TiIrNi2Ge2 in P4mm by r²SCAN -> unit-cell edge length a 3.636 Å, c-axis length 6.136 Å, density 10.29 g cm⁻³, average nearest-neighbor distance 2.405 Å, mean nearest-neighbour (NN) distance of titanium for a coordination number of 9 2.681 Å
tetragonal Ga3InP2Sb2 in P-4m2, neutral missing P atom (v_{P}), 32-atom cell, μi = μi(pure element) by LDA (remark: doubtful: it includes the strain energy of another functional's geometry) -> E_f 2.82 eV
tetragonal vanadium(III) oxyfluoride in P4_12_12 by WC -> net spin moment 0.67 μ_B/atom
monoclinic ScYN2 in P2/m, C incorporated on the N sublattice (C_{N}) (site 2 of 4), 1/12 substitution by HSE06 -> calculated largest gap near EF 0.373 eV, calculated energy separation between the highest filled and lowest empty states 0.000 eV